amorphous Ga-Zn-O with Ga:Zn = 1:1, Zn atom (bonded to 4 O; 3.50 Å from the defect) at an O vacancy holding one H (charge +1; as H on metal; the missing O was bonded to 3 Ga; nearest metals Ga at 1.7 Å, Ga at 2.0 Å, Ga at 2.7 Å, Zn at 3.2 Å and Zn at 3.2 Å) by DFT (r2SCAN) (remark: not checked against measurements; a learned potential made the glass; without the cell's charged background, about 0.2 eV higher per unit of positive charge; with the core hole its sign may differ) → initial-state zinc 1s core-electron binding energy minus its mean value in the film without defects -0.05 eV, initial-state Zn 1s core-level shift (CLS) from the same atom's binding energy in the pristine structure 0.00 eV
α-diniobium carbide (Pnma), r2SCAN structure, axes b < c < a by r2SCAN + spin-orbit coupling → G/A (ballistic) across (111) 0.180 ×10¹⁵ S/m²
the reaction cyclo[CCCH2CH2CCHCH2CH2]* → cyclo[CCCH2CH2CHCCH2CH]* + H* on Ir(211) by harmonic transition-state theory on r2SCAN+rVV10//rev-vdW-DF2 (remark: the same calculation in rev-vdW-DF2 missed its lab check on barriers) → 200 °C forward rate constant, log10(k/s⁻¹) 6.5, 300 °C forward rate constant, log10(k/s⁻¹) 7.7, 400 °C forward rate constant, log10(k/s⁻¹) 8.5, common logarithm of the rate constant of the back reaction in s⁻¹ per site, at 300 °C and unit coverages 3.6
gaseous iPrCpH, name: 1-isopropylcyclopentadiene by ωB97X-D3(BJ) → ZPE 4.872 eV
one Na atom on free-standing pristine monolayer MoS2 in the 1H phase, under 2% biaxial tension by rev-vdW-DF2 on r2SCAN+rVV10 geometries (remark: the same calculation in r2SCAN+rVV10 missed its lab check) → depth of the deepest binding site below the free-atom energy (positive if bound) 1.50 eV, E_TS − E_free atom for penetration through the sheet 5.27 eV
reactant complex of the gas-phase protolysis Rh(acac)(cod) + HCl → Rh(cod)Cl + Hacac, singlet; Hacac: acetylacetone (enol), acac: acetylacetonate, cod: 1,5-cyclooctadiene by PBE0-D3(BJ)//ωB97X-D3(BJ) (remark: not checked against measurements) → 298 K enthalpy referenced to the isolated reactants -33.6 kJ mol⁻¹
melt-quenched amorphous InGaZnO4 (quench rate 3 K/ps), O atom (bonded to 1 In, 1 Ga and 1 Zn; 2.74 Å from the defect) at interstitial H (charge +1; as a hydroxyl; nearest metals In at 2.6 Å, Zn at 2.6 Å, In at 2.6 Å, Ga at 2.7 Å and Zn at 2.9 Å) by DFT (r2SCAN) (remark: not checked against measurements; a learned potential made the glass; includes a lasting rearrangement of the glass; without the cell's charged background, about 0.2 eV higher per unit of positive charge; with the core hole its sign may differ) → initial-state oxygen 1s core-electron binding energy minus its mean value in the film without defects -0.35 eV, initial-state O 1s core-level shift (CLS) from the same atom's binding energy in the pristine structure -0.10 eV
Pu2C3-type lanthanum sesquicarbide, r2SCAN structure by DFT (r2SCAN) → ρ₀λ product (constant mean free path approximation) 45.6 ×10⁻¹⁶ Ω m²
hydroxyl-covered (0001) face of alpha-Al2O3 bearing 15.3 bridged OH groups per square nanometre, N atom (in C4H12NSi; bonded to 2 C and Si; accepting an H bond from O) of the adsorbed product of the step O-H* + SiMe2(NMe2)2 → O-SiMe2(NMe2)* + HNMe2, coverage 0.73 per nm² by r2SCAN+rVV10 (remark: the product may have lower forms) → length of the N–C bond 1.46 angstrom, length of the N–Si bond 1.76 angstrom, H···A contact length of the accepted hydrogen bond (D = O) 1.68 angstrom, height relative to the topmost heavy atom of the surface before adsorption 2.4 angstrom
iodine transfer from adsorbed SiI2OC(CH3)(CHC(CH3)(O)) to the Ru/Si-terminated (110) surface of CsCl-structured RuSi (forming SiIOC(CH3)(CHC(CH3)(O))* + I*) by harmonic transition-state theory on RPBE//rev-vdW-DF2 → 200 °C forward rate constant, log10(k/s⁻¹) 7.8, 300 °C forward rate constant, log10(k/s⁻¹) 8.4, 400 °C forward rate constant, log10(k/s⁻¹) 8.9, common logarithm of the rate constant of the back reaction in s⁻¹ per site, at 300 °C and unit coverages 6.9
the reactant complex of the gas-phase abstraction Ti(N(CH3)2)4 + H → Ti(CH3NCH2)(N(CH3)2)3 + H2, doublet by ωB97X-D3(BJ) → d(C–H) for the bond broken by the reaction 1.10 angstrom, MBO(C–H) for the bond broken during the reaction 0.94, H–H distance (bond formed in the reaction) 2.34 angstrom, H–H Mayer bond order (bond formed in the reaction) 0.00
Mo(110) with adsorbed Al(CH3)2 by RPBE//rev-vdW-DF2 (remark: the same calculation in rev-vdW-DF2 missed its lab check; some starts fell apart, so it may be short-lived) → formation energy E_f with respect to solid aluminum and gaseous CH4 and H2 0.57 eV
an adatom of H on the Se face on free-standing monolayer MoSSe (Janus 2H) by hybrid DFT (HSE06) (remark: the same atoms are lower as another defect; such sites, shapes and spins missed their lab check) → total spin magnetization for charge state +1 0.0 μ_B, H–Se bond length to the nearest neighbor (q = +1) 1.72 angstrom, elevation of the hydrogen atom above the sheet's outer plane of atoms with charge +1 0.13 angstrom, Q_B(H) at q = +1 -0.04 e, total spin magnetization for charge state 0 1 μ_B, H–Se bond length to the nearest neighbor (q = 0) 1.53 angstrom
a-SiO2 on a-InGaZnO4, Si atom (bonded to 4 O at 1.57 to 1.70 Å; 2.1 Å from the defect's centre; 1.2 Å into the amorphous SiO2 from the interface) at an O vacancy with added 2 H (charge +4; 0.8 Å into the amorphous SiO2 from the interface) in a stack by r2SCAN ΔSCF on HSE06 geometries (remark: atoms' shifts narrowly missed their lab check; one small model of the interface; includes a wider rearrangement of the stack; the passivant doesn't stay bonded at the defect; the frozen core made Si's shifts 12% too large in test molecules) → Si 2p chemical shift from the average binding energy in the bulk-like region of the amorphous SiO2 in the absence of the defect 1.12 eV
amorphous In-Ga-Zn-O (In:Ga:Zn = 5:1:3), Zn atom (bonded to 4 O; 3.57 Å from the defect) at interstitial H (charge -1; as H on metal; nearest metals In at 1.8 Å, In at 2.3 Å, In at 2.4 Å, Zn at 2.7 Å and In at 3.4 Å) by DFT (r2SCAN) (remark: such values missed their lab check; a learned potential made the glass; usually not the lowest form at this charge; includes a lasting rearrangement of the glass) → ⁶⁷Zn quadrupolar coupling constant C_Q 19.8 MHz, EFG asymmetry parameter η 0.52
amorphous In-Zn-O with In:Zn = 1:1, In atom (bonded to 6 O; 2.98 Å from the defect) at interstitial H (charge +1; as a hydroxyl; nearest metals Zn at 2.4 Å, Zn at 2.6 Å, In at 2.6 Å, In at 2.8 Å and In at 3.0 Å) by DFT (r2SCAN) (remark: such values missed their lab check, which had only other elements; a learned potential made the glass) → indium-115 quadrupolar coupling C_Q -128 MHz, EFG asymmetry parameter η 0.65
the transition state of the gas-phase ligand exchange Ir(CH2CHCH2)(CO)3 + Si2H6 → IrH(CO)3 + CH2CHCH2SiH2SiH3, singlet path, step 2 of 2 by ωB97X-D3(BJ) → absolute frequency of the imaginary mode 301 cm⁻¹, Ir–Si distance for the extra bond between the two reactants 2.58 angstrom, Mayer bond order for the additional inter-reactant Ir-Si bond 0.33, Hirshfeld fragment charge (first reactant) 0.13 e
amorphous In-Ga-Zn oxide (In:Ga:Zn = 1:1:4), In atom (neighbours O at 2.11, 2.11, 2.12, 2.14 and 2.17 Å; nearest metal In at 3.15 Å; 3.03 Å from the defect) at an O vacancy (charge +1; the missing O was bonded to 1 In and 2 Zn; nearest metals Zn at 1.8 Å, In at 1.9 Å, Zn at 1.9 Å, Zn at 2.9 Å and In at 3.0 Å) by DFT (r2SCAN) (remark: a learned potential made the glass; this form is never the stable one in HSE06) → s-projected atomic spin population (PAW sphere) -0.001 electrons, p-projected spin density integrated over the atomic PAW sphere -0.001 electrons, l = 2 spin population in the atom's PAW augmentation sphere 0.000 electrons
bare Cu(111), ordered monolayer of the sulfonic acid C4H10O3S (R-SO3H → RSO3* + ½ H2, R = butyl), 3.64 molecules per nm², 1 per cell by rev-vdW-DF2 (remark: this kind of calculation missed its lab check; such changes were mostly too negative) → change in work function after coating (Δφ) -0.01 eV
gaseous AgI, name: silver monoiodide by B2GP-PLYP-D3(BJ)//ωB97X-D3(BJ) (remark: not checked against measurements) → AEA 1.54 eV
6H-CaAlSi (P63/mmc), r2SCAN structure by LAK + Boltzmann transport with a constant relaxation time (remark: the same calculation in r2SCAN missed its lab check on Hall coefficients for a constant mean free path; the mean Hall coefficient's sign depends on the scattering that is assumed; so anisotropic that a polycrystal's value can lie far from the mean) → 295 K ordinary Hall coeff. (low field, B along a, − for electrons, + for holes) 2.99 ×10⁻¹⁰ m³/C, 295 K low-field ordinary Hall coefficient (B along c, electrons negative, holes positive) -0.608 ×10⁻¹⁰ m³/C, orientation-averaged normal Hall coefficient at 295 K (low field, negative for n-type conduction) 1.79 ×10⁻¹⁰ m³/C
surface-fluorinated (-111)-oriented monoclinic HfO2 (fluorine areal density 18.3 nm⁻²), O atom (bonded to C, and to Hf of the surface) of intact adsorbed acetylacetone (enol), coverage 0.76 per nm² by r2SCAN on r2SCAN+rVV10 geometries (remark: the surface is metastable, as it has a lower form; a bond of the surface opens) → ground-state q_Bader(O) -1.21 e, final-state Bader charge of O, including the core-hole charge -0.71 e, core-hole-induced increase in the adsorbate's Bader electron count (overestimates CT) 0.22
Cu2O(100) with 5.6 bridging OH/nm² (model of native copper oxide), reaction O-H* + Ru(C6H6)(chd) → O-Ru(chd)(C6H6·H)* (Ru(C6H6)(chd) = (benzene)(1,3-cyclohexadiene)ruthenium), 1.43 nm² cell by r2SCAN+rVV10 (remark: not checked against measurements) → reaction energy to the adsorbed products, relative to the separated reactants 0.14 eV
one Cu-for-Si substitution 0.4 Å deep in TaSi2(10-12) with Si termination by rev-vdW-DF2 (remark: this method missed its lab check on pure metals) → substitutional energy of Cu at the Si site (μ_Cu and μ_Si from the pure solids) 1.22 eV, E_segr from a like site at 4.2 Å depth to this site (negative if exothermic) -0.06 eV
amorphous In-Ga-Zn-O (In:Ga:Zn = 2:1:1), Ga atom (bonded to 6 O; 3.95 Å from the defect) at an O vacancy holding two H (charge 0; as two H on metals; the missing O was bonded to 1 In, 1 Ga and 2 Zn; nearest metals In at 1.9 Å, Ga at 2.0 Å, Zn at 2.1 Å, Zn at 2.2 Å and Zn at 3.6 Å) by DFT (r2SCAN) (remark: not checked against measurements; a learned potential made the glass; with the core hole its sign may differ) → initial-state gallium 1s core-electron binding energy minus its mean value in the film without defects -0.04 eV, initial-state Ga 1s core-level shift (CLS) from the same atom's binding energy in the pristine structure -0.10 eV
3C-silicon carbide (F-43m), Nb_{C}, charge +1, Nb relaxed off the site, no free-carrier scattering by PBEsol (partly with r2SCAN force constants) + T-matrix and Boltzmann transport (remark: the same calculation in r2SCAN missed its lab check on dopants that give free carriers; the defect's scattering is probably a little low; may not be converged in the phonon mesh; rough, as it's largely extrapolated to long waves; from a small supercell, whose images affect the defect strongly) → lattice thermal conductivity κ_L (300 K, 1e21 defects/cm³) 50.4 W/m-K
dissociative ionization of gaseous Mo(PF3)5 by electron impact to give Mo(PF3)4 + PF3⁺ + 2 e⁻ by ωB97M-V//ωB97X-D3(BJ) (remark: not checked against measurements) → reaction threshold energy from thermochemistry at 0 K 13.03 eV
wurtzite AlN with Zn on 12.5% of the cation sites and Hf on 12.5% of the cation sites, stress-free, one quasi-random Al36Zn6Hf6N48 cell, lowest unconstrained path found for polarization reversal in 48 formula units by r2SCAN+rVV10 (remark: not checked against measurements) → polarization reversal barrier 70.7 meV per formula unit
mono-H-terminated Si(100)-(2×1) (one H bonded to each dimer atom), etch step (*Ge)2(*SiH)SiF + HF(g) + H2O(g) → (*Ge)2SiF2 + *SiH2 + H2O(g) (HF breaking the Si-Si dimer bond, with H2O as the proton's relay; Ge in place of two of the site's Si neighbours), 1.18 nm² cell by rev-vdW-DF2//r2SCAN+rVV10 (remark: not checked against measurements) → joint adsorption energy of both molecules prior to reaction, with negative values for bound states -0.74 eV, ΔE_r from isolated reactants to desorbed products -1.43 eV, final-state energy before desorption, relative to the separated reactants -1.62 eV, reaction energy of the product desorption step 0.20 eV
TiSi2 (Fddd), V on Si's site, with a the shortest axis and c the longest by RPBE + defect scattering theory (remark: not checked against measurements) → Δρ_0,avg/c in the dilute limit 26.8 μΩ cm per at.%
amorphous In-Ga-Zn oxide (In:Ga:Zn = 4:2:3), In atom (bonded to 5 O; 3.73 Å from the defect) at an O vacancy holding one H (charge +1; as H on metal; the missing O was bonded to 1 In, 1 Ga and 2 Zn; nearest metals Zn at 1.9 Å, Zn at 2.0 Å, Ga at 2.9 Å, Ga at 3.0 Å and In at 3.7 Å) by DFT (r2SCAN) (remark: not checked against measurements; a learned potential made the glass; includes a lasting rearrangement of the glass; without the cell's charged background, about 0.2 eV higher per unit of positive charge; with the core hole its sign may differ) → initial-state indium 1s core-electron binding energy minus its mean value in the film without defects 0.67 eV, initial-state In 1s core-level shift (CLS) from the same atom's binding energy in the pristine structure 0.04 eV
MoSi2 (molybdenum disilicide) (I4/mmm), C11b structure, in tension along [110], other stresses relaxed by RPBE (remark: not checked against measurements; in r2SCAN an instability sets in before the peak) → engineering tensile strain at peak stress 22.5 %